Computed values

1. Hf₂GaSb₃ (P-4m2), germanium substituting for gallium, 1 of 4 replaced: DFT (PBEsol) substitution energy -0.1 eV
2. CuIn₂S₄ (I4₁/amd): DFT (PBEsol) (remark: doubtful) density of states within about 0.4 eV of the Fermi level 0.527 states/eV per atom
3. YSc₃AlN₅ (Cm): PET-OMat-S (machine-learned potential) shear modulus (Hill average) 117.8 GPa, Young's modulus (Hill average) 288.6 GPa, highest zone-centre vibration of the computed cell 626.3 cm⁻¹, energy of mixing from YSc4N5 and YAl4N5 in the C2/m structure 47.70 meV/atom
4. orthorhombic MnCoSi (Pnma), (100) surface, 8.6 Å film: CHGNet 0.3.0 (machine-learned potential) surface energy 1.3 J/m²
5. CoNiGeSi(010) (Pmn2₁), film thickness 5.3 Å: DFT (PBE) calculated band gap 0.0 eV
6. InGaS3 (R3c), neutral Ga vacancy, 40-atom cell, from the pure elements: optB86b-vdW (remark: doubtful: it includes the strain energy of another functional's geometry) formation energy 4.4 eV
7. Cr₃GeN (P-42₁m): DFT-LDA calculated band gap 0.0 eV
8. BaZnAsF (P4/nmm), oxygen substituting for fluorine, 25% O-doped: DFT (PBEsol) calculated widest gap near the Fermi level 0.484 eV, calculated gap between filled and empty levels 0.000 eV
9. MoSi₃C₄ (P3m1), neutral vacancy on the carbon sublattice (site 1 of 4), 32-atom supercell: LAK (remark: doubtful: the average over energy may be far from the value at the Fermi level itself, and can even change the other way) density of states within about 0.4 eV of the Fermi level 0.286 states/eV per atom
10. GaAlPSb (R3m): r2SCAN meta-GGA (remark: doubtful) density of states within about 0.4 eV of the Fermi level 0.031 states/eV per atom
11. Li3As (P6/mmm), (11-20) surface, 11.3 Å film: HSE06@PBE calculated smallest direct gap 1.621 eV
12. Pb₂MgSeTe₂(110) (I4mm), film thickness 9.4 Å: DFT (PBEsol) (remark: doubtful: it includes the strain energy of another functional's geometry) surface energy 0.3 J/m²